Simulation summary

[HSE] Si, Ru_Si center, charge-neutral (remark: from a small supercell, whose images affect the defect strongly): on-site force constant of Ru (in any direction) = 17.4 eV/Å²
[r²SCAN] zinc-blende GaAs (space group F-43m), Ru on Ga's site, charge +1: on-site force constant of Ru (in any direction) = 16.9 eV/Å²
[r²SCAN] C (space group Fd-3m, No. 227), Ru_C center, charge-neutral: on-site force constant of Ru (in any direction) = 48.5 eV/Å²
[r²SCAN] 4H-SiC (space group P6_3mc, No. 186), Ru_C center, 4H structure, k site of the C sublattice, charge-neutral defect: on-site force constant of Ru (softest direction) = 27.5 eV/Å², on-site force constant of Ru (intermediate direction) = 27.5 eV/Å², on-site force constant of Ru (stiffest direction) = 28.4 eV/Å²